{"compound": "bare Co(0001) surface", "system": "surface Co atom (bonded to 9 Co, and to 2 C of the adsorbate; 0.1 Å above the adsorbate-free surface's top heavy atom) beside intact adsorbed C2H4, adsorbed at a surface density of 1.19 × 10¹⁴ per cm²", "method": "RPBE ΔSCF on r2SCAN+rVV10 geometries", "remark": "its calibration, in a metal, may not carry over; about the mean of a spin-split line", "Co 2p3/2 core-level binding energy (CLBE, Fermi-level reference, aligned to one measured peak) [eV]": 778.32}
{"compound": "bare CoSi2(111), ending in a Si-Co-Si trilayer", "system": "surface Co atom (bonded to 7 Si, and to Ga of the adsorbate; 0.6 Å below the adsorbate-free surface's top heavy atom) beside reacted GaCl3 (split into Cl2Ga (on Co and Si) and Cl (on Co and Si)), coverage 0.91 per nm²", "method": "RPBE ΔSCF on r2SCAN+rVV10 geometries", "remark": "its lab check passed, but had no case like this; its calibration, in a metal, may not carry over; other products may be lower", "Co 2p3/2 core-level binding energy (CLBE, Fermi-level reference, aligned to one measured peak) [eV]": 778.55}